Simulation summary

formula & system & theory & remark & result \\
\hline
hydroxylated (0001) surface of α-Al$_{2}$O$_{3}$ with a bridging OH density of 15.3 nm⁻² & surface O atom (bonded to H and 2 Al, and to Al of the adsorbate; donating 2 H bonds to O; 0.1 Å below the adsorbate-free surface's top heavy atom; one of 2 alike) beside the adsorbed product of the step O-AlH2(NEtMe2)* + H2O → O-AlH(OH)(NEtMe2)* + H2 (earlier: AlH3(NEtMe2) binds at O-H and loses H as H2), coverage 0.73 per nm² & r2SCAN+rVV10 & the product may have lower forms & bond length d(O-H) 0.98 Å; minimum O–Al bond length 1.83 Å; largest bonded O–Al distance 2.01 Å; O(surface)-Al(adsorbate) bond distance 1.98 Å; shortest donated H···O hydrogen-bond length 2.02 Å \\
amorphous InGaZnO$_{4}$ with a surface OH density of 6.9 nm⁻² & O atom (in C4H13N2OZr; bonded to H and Zr; accepting an H bond from O) of the adsorbed product of the step O-Zr(NMe2)3* + H2O → O-Zr(NMe2)2(OH)* + HNMe2 (earlier: Zr(NMe2)4 binds at O-H and loses NMe2 as HNMe2), coverage 0.86 per nm² & r2SCAN+rVV10 & one small patch, and a learned potential made the glass; the surface is metastable, as it has a lower form; the product may have lower forms & bond length d(O-H) 0.96 Å; bond length d(O-Zr) 2.06 Å; length of the hydrogen bond accepted from oxygen, measured between H and the acceptor 1.62 Å; height above the topmost non-hydrogen atom of the adsorbate-free surface -0.5 Å \\
hydroxylated β-Ga2O3(010), with 5.8 terminal OH and 5.8 bridging OH per nm² & surface O atom (bonded to H and Ga, and to Ga of the adsorbate; 0.3 Å below the adsorbate-free surface's top heavy atom) beside the adsorbed product of the step O-H* + GaEt3 → O-GaEt2* + C2H6, coverage 0.73 per nm² & r2SCAN+rVV10 & the product may have lower forms & bond length d(O-H) 0.97 Å; bond length d(O-Ga) 1.92 Å; O(surface)-Ga(adsorbate) bond distance 2.00 Å \\
α-quartz SiO2(10-10) with 7.6 vicinal silanols per nm² & surface O atom (bonded to H and Si, and to Al of the adsorbate; donating an H bond to O; level with the adsorbate-free surface's top heavy atom) beside intact adsorbed AlMe2Cl, coverage 0.76 per nm² & r2SCAN+rVV10 & - & bond length d(O-H) 1.02 Å; bond length d(O-Si) 1.65 Å; O(surface)-Al(adsorbate) bond distance 1.92 Å; H···acceptor distance of the hydrogen bond donated to O 1.52 Å \\
hydroxylated monoclinic (-111) HfO$_{2}$ with surface densities of 2.3 × 10¹⁴ cm⁻² terminal OH, 2.3 × 10¹⁴ cm⁻² bridging OH and 2.3 × 10¹⁴ cm⁻² H$_{2}$O & surface O atom (bonded to H and 2 Hf, and to Ti of the adsorbate; 1.0 Å below the adsorbate-free surface's top heavy atom) beside the adsorbed product of the step O-H* + Ti(OiPr)4 → O-Ti(OiPr)3* + iPrOH, coverage 0.76 per nm² & r2SCAN+rVV10 & the product may have lower forms & bond length d(O-H) 0.97 Å; minimum O–Hf bond length 2.17 Å; largest bonded O–Hf distance 2.25 Å; O(surface)-Ti(adsorbate) bond distance 2.38 Å \\
clean wz-ZnO(10-10) surface & surface O atom (bonded to H and 3 Zn; donating an H bond to S; 0.1 Å below the adsorbate-free surface's top heavy atom) beside reacted EtSH (split into C2H5S (on Zn) and H (on O)), coverage 0.75 per nm² & r2SCAN+rVV10 & other products may be lower & bond length d(O-H) 1.01 Å; minimum O–Zn bond length 1.92 Å; largest bonded O–Zn distance 2.04 Å; H···acceptor distance of the hydrogen bond donated to S 2.05 Å \\